First-principles data

compound  symmetry  system  functional  spin density integrated over the atom's Voronoi cell [electrons]
monoclinic hafnium oxide  P21/c, monoclinic  Y_Hf-N_O pair, charge +3, spin 1/2, on the O site with 3 Hf at a mean 2.08 Å, about C1 symmetry, nucleus: Hf with 7 O at 2.02 to 2.26 Å and 1 N at 2.58 Å, 2.58 Å from the atom with the most spin  PBEsol on HSE06 geometries  0.005